orthorhombic SnO (tin monoxide) (#31) was studied in r2SCAN+rVV10 (remark: without LO-TO splitting), where its ω_max(Γ) equals 527 1/cm. orthorhombic RbYBr₄ (#36) was studied in the Bethe-Salpeter equation (on r2SCAN's bands), where its BSE binding energy of the lowest singlet exciton equals 1.343 eV, its energy separation from S1 to the first bright excitonic state equals 382 meV, its total oscillator strength of the lowest bright exciton equals 0.15 per nm³, its first bright exciton's oscillator strength in its most strongly absorbed polarisation equals 0.5 per nm³ and its exciton singlet–triplet splitting equals 75.5 meV.